Simulation summary

MACE-MPA-0 (machine-learned potential) predicts that Sn2In7 [P-31m] has an elastic modulus C44 of 3.00 GPa, a Poisson's ratio (Hill) of 0.444, a polycrystalline longitudinal sound velocity of 2.312 km s⁻¹, an aggregate shear-wave velocity VS of 0.736 km s⁻¹ and an elastic-constant Debye temperature TD of 82.77 K.
PET-OMAD-S (machine-learned potential) predicts that Ga3Ag4InSr2 [P-4m2] has an elastic modulus C44 of 25.77 GPa, a Poisson's ratio (Hill) of 0.354, a polycrystalline longitudinal sound velocity of 3.492 km s⁻¹, an aggregate shear-wave velocity VS of 1.661 km s⁻¹ and an elastic-constant Debye temperature TD of 198.6 K.
GGA-PBEsol gives Hg5MgSe2Te4 [P3m1] an elastic modulus C44 of 10.58 GPa, a Poisson's ratio (Hill) of 0.365, a polycrystalline longitudinal sound velocity of 2.881 km s⁻¹, an aggregate shear-wave velocity VS of 1.327 km s⁻¹ and an elastic-constant Debye temperature TD of 139.4 K.
SevenNet-l3i5 (machine-learned potential) predicts that Pb3Mg3S2Se4 [P-3m1] has an elastic modulus C44 of 33.53 GPa, a Poisson's ratio (Hill) of 0.293, a polycrystalline longitudinal sound velocity of 3.893 km s⁻¹, an aggregate shear-wave velocity VS of 2.107 km s⁻¹ and an elastic-constant Debye temperature TD of 241.2 K.
HSE gives Al2AgNi [Fm-3m] an elastic modulus C44 of 74.37 GPa and a Poisson's ratio (Hill) of 0.354.
PET-OMAD-S (machine-learned potential) predicts that CuCsSe [P63/mmc] has an elastic modulus C44 of 21.71 GPa, a Poisson's ratio (Hill) of 0.229, a polycrystalline longitudinal sound velocity of 3.654 km s⁻¹, an aggregate shear-wave velocity VS of 2.166 km s⁻¹ and an elastic-constant Debye temperature TD of 237.5 K.
r2SCAN+D3(BJ) gives Ti2PtS6 [P-3m1] (on the lattice of Hf2PtS6) (remark: doubtful: a control may not isolate what it is meant to, or may not be quite as described) an elastic modulus C44 of 10.72 GPa.
SevenNet-0 (machine-learned potential) gives W2GaC [R-3m] (remark: doubtful: it relaxed to a cell whose proportions differ from the given one's by over 8%) an elastic modulus C44 of 51.31 GPa, a Poisson's ratio (Hill) of 0.382, a polycrystalline longitudinal sound velocity of 4.841 km s⁻¹, an aggregate shear-wave velocity VS of 2.117 km s⁻¹ and an elastic-constant Debye temperature TD of 299.8 K.
GGA-PBEsol predicts that Pt3Ni [Pm-3m] (same cell size and shape as NiCd3) has an elastic modulus C44 of 30.23 GPa, a maximum site-projected spin moment of 0.915 Bohr magnetons, a Poisson's ratio (Hill) of 0.303, a polycrystalline longitudinal sound velocity of 2.640 km s⁻¹, an aggregate shear-wave velocity VS of 1.404 km s⁻¹ and an elastic-constant Debye temperature TD of 181.1 K.
PET-OMat-S (machine-learned potential) gives Zn3Al2S5Se [R3] an elastic modulus C44 of 24.74 GPa, a Poisson's ratio (Hill) of 0.260, a polycrystalline longitudinal sound velocity of 4.941 km s⁻¹, an aggregate shear-wave velocity VS of 2.813 km s⁻¹ and an elastic-constant Debye temperature TD of 333.1 K.
LDA gives AgNiSn [F-43m] an elastic modulus C44 of 27.12 GPa, a Poisson's ratio (Hill) of 0.390, a polycrystalline longitudinal sound velocity of 4.296 km s⁻¹, an aggregate shear-wave velocity VS of 1.822 km s⁻¹ and an elastic-constant Debye temperature TD of 237.1 K.
PET-OMat-S (machine-learned potential) predicts that Be4CdSSe4 [R3m] has an elastic modulus C44 of 31.98 GPa, a Poisson's ratio (Hill) of 0.256, a polycrystalline longitudinal sound velocity of 5.152 km s⁻¹, an aggregate shear-wave velocity VS of 2.950 km s⁻¹ and an elastic-constant Debye temperature TD of 366.4 K.
SevenNet-l3i5 (machine-learned potential) predicts that TiMgInCl6 [P312] has an elastic modulus C44 of 6.57 GPa, a Poisson's ratio (Hill) of 0.305, a polycrystalline longitudinal sound velocity of 3.211 km s⁻¹, an aggregate shear-wave velocity VS of 1.700 km s⁻¹ and an elastic-constant Debye temperature TD of 186.3 K.
SevenNet-0 (machine-learned potential) gives NiBaSe2O8 [R-3] an elastic modulus C44 of 23.37 GPa, a Poisson's ratio (Hill) of 0.285, a polycrystalline longitudinal sound velocity of 4.127 km s⁻¹, an aggregate shear-wave velocity VS of 2.264 km s⁻¹ and an elastic-constant Debye temperature TD of 309.5 K.
GGA-PBEsol predicts that KHF2 (potassium hydrogen fluoride) [P63/mmc] has an elastic modulus C44 of 2.89 GPa and a polycrystalline longitudinal sound velocity of 3.986 km s⁻¹.
optB88-vdW gives AlInSbAs [P3m1] an elastic modulus C44 of 20.04 GPa, a Poisson's ratio (Hill) of 0.276, a Vickers hardness (empirical model) of 3.809 GPa, a polycrystalline longitudinal sound velocity of 4.173 km s⁻¹, an aggregate shear-wave velocity VS of 2.322 km s⁻¹ and an elastic-constant Debye temperature TD of 247.7 K.
PET-OMAD-S (machine-learned potential) predicts that Tl3Pd2Y [P6/mmm] has an elastic modulus C44 of 32.74 GPa, a Poisson's ratio (Hill) of 0.357, a polycrystalline longitudinal sound velocity of 3.329 km s⁻¹, an aggregate shear-wave velocity VS of 1.572 km s⁻¹ and an elastic-constant Debye temperature TD of 187.6 K.
SevenNet-0 (machine-learned potential) predicts that Co8Ir [I4/mmm] has an elastic modulus C44 of 89.45 GPa, a Poisson's ratio (Hill) of 0.365, a polycrystalline longitudinal sound velocity of 5.090 km s⁻¹, an aggregate shear-wave velocity VS of 2.348 km s⁻¹ and an elastic-constant Debye temperature TD of 351.4 K.
PET-OMat-S (machine-learned potential) predicts that MgCoMn2B [P4/mmm] has an elastic modulus C44 of 48.25 GPa, a Poisson's ratio (Hill) of 0.258, a polycrystalline longitudinal sound velocity of 5.891 km s⁻¹, an aggregate shear-wave velocity VS of 3.364 km s⁻¹ and an elastic-constant Debye temperature TD of 478.8 K.
r²SCAN predicts that In3Co2 [P-3m1] (remark: doubtful) has an elastic modulus C44 of 53.53 GPa, a Poisson's ratio (Hill) of 0.260, a polycrystalline longitudinal sound velocity of 4.438 km s⁻¹, an aggregate shear-wave velocity VS of 2.528 km s⁻¹ and an elastic-constant Debye temperature TD of 319.8 K.
MACE-MPA-0 (machine-learned potential) predicts that YbCsS2 [P63/mmc] has an elastic modulus C44 of 12.32 GPa, a Poisson's ratio (Hill) of 0.418, a polycrystalline longitudinal sound velocity of 2.488 km s⁻¹, an aggregate shear-wave velocity VS of 0.933 km s⁻¹ and an elastic-constant Debye temperature TD of 100.4 K.
PET-OMat-S (machine-learned potential) gives Al2Au2Cd2Sr [R-3m] an elastic modulus C44 of 21.48 GPa, a Poisson's ratio (Hill) of 0.335, a polycrystalline longitudinal sound velocity of 3.280 km s⁻¹, an aggregate shear-wave velocity VS of 1.635 km s⁻¹ and an elastic-constant Debye temperature TD of 191.8 K.
EAM (force field) predicts that Ni9Co2Pt [P4/mmm] (at a pressure of 4 GPa) has an elastic modulus C44 of 123.2 GPa, a Poisson's ratio (Hill) of 0.327, a polycrystalline longitudinal sound velocity of 5.426 km s⁻¹, an aggregate shear-wave velocity VS of 2.751 km s⁻¹ and an elastic-constant Debye temperature TD of 414.2 K.
MACE-MPA-0 (machine-learned potential) predicts that Ca2PdAu3Cd2 [P3m1] (on the lattice of Ca2PdAu3In2) has an elastic modulus C44 of 20.83 GPa, a Poisson's ratio (Hill) of 0.337, a polycrystalline longitudinal sound velocity of 3.004 km s⁻¹, an aggregate shear-wave velocity VS of 1.491 km s⁻¹ and an elastic-constant Debye temperature TD of 176.3 K.
SevenNet-l3i5 (machine-learned potential) gives Ga7As4Sb3 [R3] (same cell size and shape as In7As4Sb3) an elastic modulus C44 of 19.69 GPa, a Poisson's ratio (Hill) of 0.096, a polycrystalline longitudinal sound velocity of 3.349 km s⁻¹, an aggregate shear-wave velocity VS of 2.239 km s⁻¹ and an elastic-constant Debye temperature TD of 228.4 K.
SevenNet-0+D3(BJ) (machine-learned potential) gives ReNa2F6 [P-3m1] (remark: doubtful: the cell is unstable against strain in DFT) an elastic modulus C44 of 1.37 GPa and a Poisson's ratio (Hill) of 0.433.
SevenNet-l3i5 (machine-learned potential) predicts that NbSb6O12 [R-3] has an elastic modulus C44 of 17.68 GPa, a Poisson's ratio (Hill) of 0.270, a polycrystalline longitudinal sound velocity of 2.734 km s⁻¹, an aggregate shear-wave velocity VS of 1.534 km s⁻¹ and an elastic-constant Debye temperature TD of 199.4 K.
r²SCAN predicts that Al8Ga4AuPtLa2 [I4/mmm] has an elastic modulus C44 of 72.98 GPa, a Poisson's ratio (Hill) of 0.240, a polycrystalline longitudinal sound velocity of 5.297 km s⁻¹, an aggregate shear-wave velocity VS of 3.099 km s⁻¹ and an elastic-constant Debye temperature TD of 382.5 K.
MACE-MPA-0+D3(BJ) (machine-learned potential) gives rhombohedral MoLu6O12 an elastic modulus C44 of 74.51 GPa, a Poisson's ratio (Hill) of 0.316, a polycrystalline longitudinal sound velocity of 5.133 km s⁻¹, an aggregate shear-wave velocity VS of 2.663 km s⁻¹ and an elastic-constant Debye temperature TD of 380.8 K.
GGA-PBEsol predicts that Zn2CoFeV8 [I4/mmm] has an elastic modulus C44 of 64.55 GPa and a maximum site-projected spin moment of 0.783 Bohr magnetons.
SOGGA gives AuNi3C [Pm-3m] an elastic modulus C44 of 49.92 GPa, a maximum site-projected spin moment of 0.171 Bohr magnetons, a Poisson's ratio (Hill) of 0.370, a polycrystalline longitudinal sound velocity of 5.305 km s⁻¹, an aggregate shear-wave velocity VS of 2.411 km s⁻¹ and an elastic-constant Debye temperature TD of 366.2 K.
MACE-MPA-0 (machine-learned potential) predicts that ZnSc2CSn [P4/mmm] has an elastic modulus C44 of 65.34 GPa, a Poisson's ratio (Hill) of 0.219, a polycrystalline longitudinal sound velocity of 5.383 km s⁻¹, an aggregate shear-wave velocity VS of 3.230 km s⁻¹ and an elastic-constant Debye temperature TD of 413.4 K.